Simulation summary

| Formula | System | Method | Remark | Specific resistance added to the clean boundary's [fΩ m²] | Specific resistance [fΩ m²] | Mean electron reflection probability [%] | Landauer conductance per area [×10¹⁵ S/m²] |
|---|---|---|---|---|---|---|---|
| bcc W Σ3 (111)[1-10] symmetric tilt GB with Ru at the boundary | substituting for W, 1.44 solute atoms per nm² | LAK + Landauer transport | the same calculation in r2SCAN missed its lab check on pure metals' clean boundaries; may not be converged | 0.050 | 1.73 | 56.0 | 0.3243 |
| symmetric Σ7 (321)[-111] tilt grain boundary in NiAl (CsCl structure) decorated with Ru on Al sites | 1.09 solute atoms per nm² | r²SCAN + Landauer transport | this method missed its lab check on pure metals' clean boundaries; may not be converged | 0.18 | 0.919 | 49.0 | 0.5327 |
| Ni at the Σ = 9 (114)[1-10] symmetric tilt grain boundary in fcc Cu | substituting for Cu, 0.92 solute atoms per nm² | LAK + Landauer transport | the same calculation in r2SCAN missed its lab check on pure metals' clean boundaries; a lower structure may exist; the solute hardly binds there; the solute's site lies off the boundary plane; may not be converged | 0.009 | 0.132 | 12.9 | 0.9838 |
| nickel at the Σ3 (111) coherent twin boundary with a [1-10] tilt axis in fcc rhodium | substituting for Rh, 1.33 solute atoms per nm² | r²SCAN + Landauer transport | this method missed its lab check on pure metals' clean boundaries; what a magnetic solute adds depends strongly on the functional; the functionals differ on the solute's moment; may not be converged | 0.0385 | 0.112 | 19.9 | 1.772 |
| Co at the Σ3(112)[1-10] symmetric tilt GB in fcc Ir | substituting for Ir, 1.38 solute atoms per nm² | LDA + Landauer transport | the same calculation in r2SCAN missed its lab check on pure metals' clean boundaries; what a magnetic solute adds depends strongly on the functional; may not be converged | 0.025 | 0.582 | 54.0 | 0.9280 |